First-principles data

When the neutral point defect Se_Ga in ZrGaSe [#129] (24 atoms per supercell) is calculated with r2SCAN, the density of states within about 0.4 eV of the Fermi energy is 0.283 states/eV per atom.

We ran r2SCAN on the point defect Sc_Nb (site 1 of 2) in HfNb₃C₄ [#65] (site fraction 1/12) and found that its lattice parameter a is 6.395 Å, its b is 9.048 Å, its c-axis lattice parameter is 3.199 Å, its doped-site bond distance d_avg, averaged over the 6 nearest neighbours is 2.270 Å and its change in average atomic volume is 0.419 %.

We ran SCAN+rVV10 on ZrMoN₂ [#157] (remark: doubtful: the gap is so narrow that the bands may be crossed or inverted) and found that its calculated direct gap Eg,dir is 0.418 eV.

We ran r2SCAN on the point defect Pd_Cu (site 2 of 5) in Ag₄Cu₅ [#8] (site fraction 1/20) and found that its density of states within about 0.4 eV of the Fermi energy is 0.286 states/eV per atom.